Calculated properties

Interstitial Fe in alpha-Al2O3 (R-3c) (charge -1, spin 1/2, about C1 symmetry, nucleus: Al with 6 O at 1.73 to 2.02 Å, 4.49 Å from the atom with the most spin) was studied in r2SCAN on HSE06 geometries (remark: this charge is never the stable one; the isotropic part lacks core polarization), where its isotropic hyperfine parameter a for ²⁷Al equals -16.6 MHz and its b(²⁷Al) = (A∥ − A_iso)/2 equals -0.47 MHz.
Al on N's site in wurtzite AlN (P63mc) (charge +3, spin 1/2, about C1 symmetry, nucleus: Al with 4 N at 1.87 to 1.91 Å, 4.68 Å from the atom with the most spin) was studied in DD-PBE0 on HSE06 geometries (remark: this charge is never the stable one; the isotropic part lacks core polarization), where its isotropic hyperfine parameter a for ²⁷Al equals 24.3 MHz and its b(²⁷Al) = (A∥ − A_iso)/2 equals 2.02 MHz.